First-principles data

Crystal	Space group	Case	Method	Result
KBe2MoF8	R-3	-	r2SCAN+U	ab-plane effective electron mass 25 m₀
Y3Rh7Si4	C2/m, #12	-	r2SCAN meta-GGA	DOS at the Fermi level 0.36 per eV per atom
LaRh3B	Pm-3m	-	r2SCAN meta-GGA	elastic stiffness constant C11 303 GPa; elastic stiffness constant C12 113 GPa; elastic stiffness constant C44 55.9 GPa
La2IrIn	P4/mmm, #123	193Ir Mössbauer parameters	r2SCAN meta-GGA	isomer shift at Ir nuclei with respect to a metallic Ir absorber 2.31 mm/s
Sc3MoB7	Cmcm, #63	-	r2SCAN meta-GGA	reflectance at 450 nm 43 %; reflectance at 550 nm 45 %; reflectance at 633 nm 45 %; reflectance at 650 nm 46 %
Fe3IrPt4	Pmma, #51	-	r2SCAN meta-GGA	N(E_F) including spin-orbit coupling 0.54 per eV per atom; cohesive energy per atom with spin-orbit coupling (SOC) 5.33 eV atom⁻¹
Zn4BeS5	I-4m2, #119	-	r2SCAN meta-GGA	bulk elastic modulus 82 GPa
KSc(CO3)2	R-3, #148	-	r2SCAN meta-GGA	number of electrons in occupied 3p states per K atom 6.0; K 3p-band center vs. VBM (occupied states) -11.02 eV; number of electrons in occupied 3d states per Sc atom 1.2; Sc 3d-band center vs. VBM (occupied states) -3.78 eV; number of electrons in occupied 2p states per C atom 1.4; C 2p-band center vs. VBM (occupied states) -5.86 eV
Eu(BF4)Cl	Pmn21	-	r2SCAN meta-GGA	computed lowest direct bandgap 2.57 eV
α-rhenium dioxide	-	-	r2SCAN meta-GGA	elastic stiffness constant C44 183 GPa; elastic stiffness constant C55 117 GPa; elastic stiffness constant C66 247 GPa; elastic stiffness constant C15 32.3 GPa; elastic stiffness constant C25 -42.8 GPa; elastic stiffness constant C35 35.1 GPa
Ti5TaRu4	P4/mmm, #123	-	r2SCAN meta-GGA	elastic stiffness constant C11 408 GPa; elastic stiffness constant C12 113 GPa; elastic stiffness constant C13 126 GPa; elastic stiffness constant C33 340 GPa; elastic stiffness constant C44 93.4 GPa; elastic stiffness constant C66 81.0 GPa
BaC2 (barium carbide)	C2/c, #15	-	HSE06 hybrid DFT	computed lowest direct bandgap 3.35 eV; computed E_g (with SOC) 3.25 eV